First-principles data

Calculations on an N atom (in C6H16HfN2; bonded to 2 C and Hf; one of 2 alike) of the adsorbed product of the step O-H* + O-Hf(NEtMe)3* → (O)2Hf(NEtMe)2* + HNEtMe (earlier: Hf(NEtMe)4 binds at O-H and loses NEtMe as HNEtMe) on α-cristobalite SiO₂(101) surface with 4.9 single silanol groups per nm² (coverage 0.61 per nm²) with r2SCAN on r2SCAN+rVV10 geometries (remark: the product may have lower forms) yield a N Bader charge (ground state) of -1.33 e, a Bader charge on N in the core-hole state, including the charge of the hole of -1.20 e, a ΔN_Bader of the adsorbate (core-hole state minus ground state, overestimates charge transfer) of 0.16 and a peak-to-peak variation of the initial-state nitrogen 1s shift among like atoms of 0.19 eV.
With r2SCAN, we obtain for the Nᵢ defect in wurtzite GaN [No. 186] (charge -1, atom: N with 1 N at 1.45 Å and 3 Ga at 1.84 to 2.27 Å, part of the defect) a net Bader charge on N in the ground state of -1.14 e and a defect-induced change in the Bader charge on nitrogen of 0.47 e.
With r2SCAN, we obtain for Mg(Al)-Hᵢ in wurtzite AlN (charge 0, atom: N with 3 Al at 1.84 to 1.85 Å and 1 Mg at 2.01 Å, 2.0 Å from the defect) a net Bader charge on N in the ground state of -2.37 e and a defect-induced change in the Bader charge on nitrogen of 0.03 e.
Calculations on a surface N atom (bonded to 3 H and Si; donating an H bond to N, donating 2 H bonds to O; level with the adsorbate-free surface's top heavy atom) beside reacted acetylacetone (enol) (split into C5H7O2 (with no bond to the surface) and H (on N)) on β-Si₃N₄(0001) slab terminated by 6.0 NH₂ and 6.0 NH per square nanometer of surface (coverage 0.67 per nm²) with r2SCAN on r2SCAN+rVV10 geometries (remark: other products may be lower) yield a N Bader charge (ground state) of -1.60 e and a Bader charge on N in the core-hole state, including the charge of the hole of -1.46 e.
With r2SCAN, we obtain for a vacancy of O in Si2N2O [Cmc21] (charge -2, atom: N with 3 Si at 1.67 to 1.77 Å, 2.8 Å from the defect) (remark: the vacancy's electrons may be shared out unevenly) a net Bader charge on N in the ground state of -2.33 e and a defect-induced change in the Bader charge on nitrogen of -0.02 e.
With r2SCAN, we obtain for N on O's site next to Si on Zr's site in monoclinic ZrO2 [P21/c] (charge +3, on the O site with 3 Zr at 2.05 to 2.16 Å, atom: N with 2 O at 1.41 to 1.45 Å, 1 Si at 1.82 Å and 1 Zr at 2.57 Å, part of the defect) a net Bader charge on N in the ground state of -0.37 e.
Calculations on an N atom (in C4H12N2Si; bonded to 2 C and Si, and to Al of the surface) of reacted SiH2(NMe2)2 (split into C4H12N2Si (on Al and Ru) and 2 × H (on Ru)) on bare RuAl(110) (coverage 1.00 per nm²) with r2SCAN on r2SCAN+rVV10 geometries (remark: other products may be lower) yield a N Bader charge (ground state) of -1.58 e, a Bader charge on N in the core-hole state, including the charge of the hole of -1.37 e and a ΔN_Bader of the adsorbate (core-hole state minus ground state, overestimates charge transfer) of 0.63.
Calculations on an N atom (bonded to 2 C and Hf, and to Ru of the surface; one of 3 alike) of intact adsorbed HfCp(NMe2)3 on Ru(0001) (clean surface) (coverage 0.99 per nm²) with r2SCAN on r2SCAN+rVV10 geometries yield a N Bader charge (ground state) of -1.22 e, a Bader charge on N in the core-hole state, including the charge of the hole of -1.19 e and a ΔN_Bader of the adsorbate (core-hole state minus ground state, overestimates charge transfer) of 0.68.
Calculations on an N atom (bonded to H and 2 C; donating an H bond to O) of intact adsorbed pyrrole on hydroxyl-covered monoclinic HfO₂(-111) with OH densities of 2.3 nm⁻² (terminal) and 2.3 nm⁻² (bridging) (coverage 0.76 per nm²) with r2SCAN on r2SCAN+rVV10 geometries yield a N Bader charge (ground state) of -1.38 e, a Bader charge on N in the core-hole state, including the charge of the hole of -1.27 e and a ΔN_Bader of the adsorbate (core-hole state minus ground state, overestimates charge transfer) of 0.15.
Calculations on the Mg(B) defect in c-BN (charge -1, atom: N with 3 B at 1.50 Å and 1 Mg at 1.82 Å, 1.8 Å from the defect) with r2SCAN yield a net Bader charge on N in the ground state of -2.24 e and a defect-induced change in the Bader charge on nitrogen of -0.05 e.
With r2SCAN on r2SCAN+rVV10 geometries, we obtain for an N atom (bonded to 2 C and Ta, and to Zn of the surface) of intact adsorbed Ta(NMe2)5 on bare amorphous InGaZnO₄ substrate (coverage 0.86 per nm²) (remark: one small patch, and a learned potential made the glass; partly dissociated, with a bond stretched by over 18%; at best metastable, as a reacted form is lower; a bond of the surface opens) a N Bader charge (ground state) of -1.24 e, a Bader charge on N in the core-hole state, including the charge of the hole of -1.18 e and a ΔN_Bader of the adsorbate (core-hole state minus ground state, overestimates charge transfer) of 0.24.
With r2SCAN, we obtain for the V_Ti–N complex in AlTi [No. 123] (N next to 2 Al and 3 Ti) (remark: run without spin, though r2SCAN would give the crystal moments) a Bader charge on N of -2.14 e and a N Bader volume of 14.7 Å^3.
Calculations on an N atom (in C6H18HfN3; bonded to 2 C and Hf, and to Ti of the surface; one of 2 alike) of the adsorbed product of the step Hf(NMe2)4 → Hf(NMe2)3* + NMe2* on bare (100) face of TiN (coverage 0.86 per nm²) with r2SCAN on r2SCAN+rVV10 geometries (remark: the program warned about the relaxation's electronic state; the product may have lower forms) yield a N Bader charge (ground state) of -1.32 e and a peak-to-peak variation of the initial-state nitrogen 1s shift among like atoms of 0.05 eV.
With r2SCAN on r2SCAN+rVV10 geometries, we obtain for an N atom (bonded to 2 C and Ti, and to Ir of the surface; one of 2 alike) of intact adsorbed Ti(NMe2)4 on Ir(111)-(2×2)-O (θ = 1/4, fcc sites) (coverage 0.98 per nm²) (remark: partly dissociated, with a bond stretched by over 18%) a N Bader charge (ground state) of -1.10 e, a Bader charge on N in the core-hole state, including the charge of the hole of -1.13 e and a ΔN_Bader of the adsorbate (core-hole state minus ground state, overestimates charge transfer) of 0.67.
With r2SCAN on r2SCAN+rVV10 geometries, we obtain for an N atom (bonded to 3 H, and to Si of the surface) of intact adsorbed NH3 on clean Si-Co-Si trilayer-terminated CoSi₂(111) (coverage 0.91 per nm²) a N Bader charge (ground state) of -1.39 e, a Bader charge on N in the core-hole state, including the charge of the hole of -1.48 e and a ΔN_Bader of the adsorbate (core-hole state minus ground state, overestimates charge transfer) of 0.42.
Calculations on nitrogen diffusing interstitially in NiSi [No. 62] (at the highest saddle for diffusion along [100], N next to 2 Si and 2 Ni) with r2SCAN yield a Bader charge on N of -1.98 e and a N Bader volume of 10.6 Å^3.
With r2SCAN on r2SCAN+rVV10 geometries, we obtain for an N atom (in C2H6N; bonded to 2 C, and to Mg of the surface) of the adsorbed product of the step SiMe3(NMe2) → SiMe3* + NMe2* on bare (100) face of MgO (coverage 0.71 per nm²) (remark: the product may have lower forms) a N Bader charge (ground state) of -1.29 e, a Bader charge on N in the core-hole state, including the charge of the hole of -1.21 e and a ΔN_Bader of the adsorbate (core-hole state minus ground state, overestimates charge transfer) of 0.13.
Calculations on an N atom (in NH; bonded to H, and to 3 Mo of the surface) of the adsorbed product of the step NH2* → NH* + H* (earlier: NH2 is adsorbed alone) on Mo(110) (clean surface) (coverage 0.89 per nm²) with r2SCAN on r2SCAN+rVV10 geometries (remark: the product may have lower forms) yield a N Bader charge (ground state) of -1.42 e, a Bader charge on N in the core-hole state, including the charge of the hole of -1.33 e and a ΔN_Bader of the adsorbate (core-hole state minus ground state, overestimates charge transfer) of 0.70.
Calculations on C(O)-N(O) in monoclinic Ga₂O₃ (charge -1, on the O site with 3 Ga at 1.84 to 1.94 Å, atom: N with 1 C at 1.56 Å and 3 Ga at 1.92 to 2.00 Å, part of the defect) with r2SCAN yield a net Bader charge on N in the ground state of -1.35 e.